Calculated properties

Q: What does hybrid DFT (HSE06) give for Ag₃HSe₂O₈ [P-1]?
A: The calculated band-gap energy is 2.65 eV.